With rev-vdW-DF2, we obtain for bulk solid Er(iPr-guan)3 (molecular solid, space group: P-1, formula units per primitive cell: 2) a lowest zone-center optical phonon frequency of 27 cm⁻¹. Calculations on SiH2Cl adsorbed on Ni-terminated δ-Ni2Si(100) (axes b < a < c) precovered with 2.9 CH2CHCH2 per nm² (1.05 nm² cell) with r2SCAN+rVV10//rev-vdW-DF2 (remark: the same calculation in rev-vdW-DF2 missed its lab check on clean surfaces; the layer rearranges into a higher form than its reference, and a lower one may exist) yield a formation energy E_f with respect to gaseous SiH4, HCl and H2 of -2.27 eV and a change in adsorption energy relative to the clean surface (positive = weaker binding) of 0.79 eV. Calculations on V_Se near the h-BN/1L-WSe2 interface (d = 1.6 Å from interface 1 into ML WSe2) with HISS (remark: one site in one model; one charge is only metastable; includes a wider rearrangement of the stack; the same calculation in HSE06 missed its lab check) yield an ε(-1/-2) − E_VBM (monolayer WSe2) of 2.11 eV. Calculations on an O-vacancy defect close to the Al2O3-on-GaAs(001) interface (GaAs termination: Ga) (1.3 Å into the amorphous Al2O3 from interface 2, the lower cation-terminated (001) face of GaAs against Al2O3, at a site bonded to 2 Al + 1 Ga, Fermi level at the VBM of GaAs, against O2 molecules) with HISS (remark: one site in one model; not converged with the cell's size; a lower structure may be missing; not checked against measurements) yield a formation energy (q = +2) of 2.88 eV. Calculations on an isolated 0.8 nm thick (100) slab of tetragonal CuAl2 (I4/mcm, #140) (8 atomic planes, both surfaces truncated at the Al plane 1.09 Å above the next Al plane, ordered array of 3.5 N adatoms per nm² on the upper surface, current in the [010] direction at 300 K) with RPBE on rescaled r2SCAN geometries (remark: not checked against measurements; partly reconstructed from the ideal cut) yield a ballistic conductance divided by width (G_b/W) of 5.42 G₀/nm, a ballistic conductance normalised to cross-sectional area of 0.515 ×10¹⁵ S/m², a ballistic conductance per unit area relative to bulk of 0.547, a conductivity relative to bulk at the same constant relaxation time of 0.304 and a ballistic conductance relative to the clean film along the same crystal direction of 0.703. Calculations on an adsorbed Sb monomer at a type-B step (triangular microfacet) on Cu(111) with DFT (PBEsol) yield an energy change for attachment to the step from the lower terrace, relative to the terrace site of -0.746 eV. With r2SCAN on r2SCAN+rVV10 geometries, we obtain for a Pca2_1 HfO2 (101) slab in vacuum (8 cation layers) (c-axis polarization, 3 H2O added to each side of the slab, in-plane cell area 36 Å²) (remark: not checked against measurements; it may have no barrier to the lower form; sensitive to the arrangement of H; only metastable) a vacuum level on the side the polarization points toward minus that on the opposite side of -2.81 eV. With r2SCAN+rVV10, we obtain for the reaction AlCl3(g) → AlCl2* + Cl* (dissociative adsorption; AlCl2 goes to the C atom and Cl to the Si atom) at two bonded surface atoms (bare Si and bare C) on otherwise H-covered 4H-SiC(11-20) (1.07 nm² cell) (remark: its k-points omit Γ, so the gap may be too wide) a highest occupied level of the slab relative to the vacuum level before the reaction of -5.06 eV and an E_LUMO − E_vac of the slab before reaction of -3.04 eV. Calculations on a short-circuited Mo(110)/ZrO2(001)/Mo(110) capacitor with a polar Pca2_1 film (8 cation planes thick, bcc Mo strained to fit the film, abrupt single-domain model, polarization counted from cubic fluorite, with 1/2 F added for each outermost cation at its top interface, polarized toward the top interface, at the interface that the polarization points toward) with r2SCAN+rVV10 (remark: not checked against measurements) yield an interfacial Zr–Mo contact density (Zr in the film, Mo in the electrode) of 25.0 per nm², a shortest contact distance between film Zr and electrode Mo atoms of 2.94 Å and an average length of interfacial contacts between Zr atoms of the film and Mo atoms of the electrode of 3.37 Å. With HSE06 ΔSCF on r2SCAN+rVV10 geometries, we obtain for a surface O atom (bonded to 3 Zn, and to Ga of the adsorbate; 0.1 Å above the adsorbate-free surface's top heavy atom) beside the adsorbed product of the step O-H* + O-GaMe2* → (O)2GaMe* + CH4 (earlier: GaMe3 binds at O-H and loses Me as CH4) on hydroxylated wurtzite ZnO(0001), with 5.6 bridging OH per nm² (coverage 0.92 per nm²) (remark: its lab check passed, but had no case like this; the slab has an unscreened polarization field; the slab's own field lowers the top's lines by roughly 0.2 eV against the substrate's; the product may have lower forms) an O 1s core-level binding energy (CLBE, from the surface's pre-adsorption vacuum level, aligned to one measured peak) of 532.22 eV and an E_B(O 1s) − E_B(substrate O 1s) of -0.89 eV. Calculations on the Mg_C-Vac_C associate in cubic C (Fd-3m, #227) (charge +1, spin 3/2, about C2h symmetry, nucleus: C with 3 C at 1.48 to 1.52 Å and 1 Mg at 2.10 Å, 2.79 Å from the atom with the most spin, mean of 4 alike) with PBEsol on HSE06 geometries (remark: a state with opposed spins is lower; the ground state is unsure; not a gapped ground state in this method) yield an isotropic HFCC for ¹³C of 23.1 MHz, a dipolar ¹³C hyperfine coupling constant T (A∥ = a_iso + 2T) of 9.76 MHz and a net unpaired spin inside the atomic Voronoi polyhedron of 0.259 electrons. With G0W0@ωB97X-D3(BJ)//ωB97X-D3(BJ), we obtain for gaseous GaBr3(CO) (name: tribromo(carbonyl)gallium) a binding energy of occupied level 1, counted from the highest, with levels of like energy grouped of 10.7 eV. Calculations on tetragonal YPt2Si2 (I4/mmm, #139) with RPBE (remark: not checked against measurements; the lattice has imaginary phonons at 295 K in one or more functionals) yield an A_FS (sum of spin-up and spin-down) of 26.8 Å⁻², a v_F (Fermi-surface average) of 5.87 ×10⁵ m/s and a g(E_F), electronic density of states per atom at the Fermi level of 0.575 states/(eV atom). With PBE0-D3(BJ) on r2SCAN+rVV10 geometries, we obtain for the reaction Zn-O + CH3OH → Zn-OCH3 + H-O of one molecule with one Zn-O bond in amorphous InGaZnO4 (at one 2.05 Å bond picked for a low transition state, with the attacked Zn bonded to 4 O, and the leaving O to 2 Ga and 2 Zn at angles of 99°, 113° and 126° to the bond) (remark: a learned potential made the glass; the molecule falls apart with no barrier) a computed supercell band gap at Γ in the product state of 3.39 eV. With r2SCAN+rVV10, we obtain for a 3-atom Bi cluster on bare ZrN(100) (lowest heaped or upright form) (remark: the program warned about an electronic state) a min. d(Bi–Bi), intracluster of 2.91 Å, a shortest distance to a surface N atom of 3.00 Å, a sum of the Bader charges of the cluster atoms of -1.04 e, a μ_spin(cluster), Hirshfeld of 0.9 Bohr magnetons and an adhesion energy from a single-point free-cluster reference at the supported geometry (positive if bound) of 3.23 eV. Calculations on a Zn atom (bonded to 4 O; 2.63 Å from the defect) at interstitial H (charge -1; as a hydroxyl; nearest metals Zn at 2.5 Å, Zn at 2.6 Å, Zn at 2.6 Å, Ga at 2.7 Å and In at 2.7 Å) in a-InGaZnO (In:Ga:Zn = 2:1:3) with LAK on r2SCAN geometries (remark: such values missed their lab check; a learned potential made the glass; it may ionize in a larger cell; metals trap two of the electrons, and in HSE06 such forms are almost never as stable as charge +1) yield a ⁶⁷Zn quadrupole coupling constant (C_Q) of 12.8 MHz. With optB88-vdW//rev-vdW-DF2, we obtain for the reaction Ru(EtCp)2* → Ru(cyclo[C(CHCH3)CHCHCHCH])(EtCp)* + H* on Al-terminated RuAl(100) precovered with 1.9 CH3CH(CH2)CH3 per nm² (1.61 nm² cell) (remark: the same calculation in rev-vdW-DF2 missed its lab check on clean surfaces' barriers) an activation barrier relative to the adsorbed reactant of 1.34 eV and an E_TS(covered) − E_TS(clean), both relative to the gas phase of -0.46 eV. With optB88-vdW//rev-vdW-DF2, we obtain for AlHI2 adsorbed on Al/Cu-terminated η2-CuAl(001) (axes b < c < a) (remark: the same calculation in rev-vdW-DF2 missed its lab check) an energy of adsorption (negative = exothermic) of -2.36 eV and a formation energy relative to Al(s), HI(g) and H2(g) of -4.00 eV. With DFT (r2SCAN), we obtain for Be at an Ta site in a-Ta50C25N25 (averaged over sites) (remark: a learned potential made the glass) a m_Be of 0 Bohr magnetons and a nearest-neighbour distance from Be of 1.75 Å. With DFT (r2SCAN), we obtain for interfacial Y in the Cu(111)/bcc-Ta(110) coincidence-lattice supercell (on the Cu site 3.1 Å from the interface, 1 solute atom per 0.78 nm², 14:10 surface cell match, 10.2° rotation, Ta strained by 3.1% and -2.7%) (remark: not checked against measurements; an idealized interface, with no sites tried inside the Ta) an impurity segregation energy with respect to the substitutional position in bulk Cu (negative = attractive) of -0.52 eV. With rev-vdW-DF2, we obtain for the O-transfer step from adsorbed CCCHCHO to the Ir(100) surface, CCCHCHO* → CHCHCC* + O* a C-O bond length in the transition state (breaking bond) of 2.23 Å, a ν_imag of the transition state (magnitude, slab frozen) of 191 cm⁻¹, a net Bader charge of the adsorbate at the transition state of -1.16 e and an E_ZPE(TS) − E_ZPE(IS) of -0.05 eV. With RPBE on rescaled r2SCAN geometries, we obtain for an isolated 1.17 nm thick (111) slab of cubic HfN (Fm-3m, #225) (9-layer slab, Hf-terminated on both sides) (remark: this method missed its lab check on elements' work functions) a work function of 4.32 eV. Calculations on one NH3 molecule in amorphous Si28B6P4O75 (BPSG, 3 B : 2 P : 14 Si) (at one cell's bottleneck, in a ring of 9 Si, 1 B, 2 P and 12 O atoms, centred 2.25 Å from the nearest atom of the undisturbed glass, closest contact H to O 2.10 Å, at the transition state) with r2SCAN+rVV10 (remark: the glass is a bond-switching model; the barrier is only a lower bound for its path; a lower path may be missing) yield a highest harmonic vibrational wavenumber of the guest in the rigid glass of 3640 cm⁻¹, a harmonic wavenumber ν̃ of the 2nd highest guest mode in a rigid glass matrix of 3590 cm⁻¹, a 3rd highest harmonic eigenfrequency of the guest with the glass immobilised of 3470 cm⁻¹, a harmonic vibrational frequency of the guest's 4th highest mode with the glass atoms frozen of 1640 cm⁻¹, a harmonic vibrational frequency of the guest's 5th highest mode with the glass atoms frozen of 1600 cm⁻¹ and a harmonic vibrational frequency of the guest's 6th highest mode with the glass atoms frozen of 1010 cm⁻¹. Calculations on diffusion of interstitial antimony in cubic NbC (Fm-3m, #225) with PBEsol on r2SCAN geometries (remark: not checked against measurements; the ideal crystal is unstable in this method) yield a relative energy of the true interstitial configuration, referenced to the most stable configuration with the atom on a host site of 3.39 eV.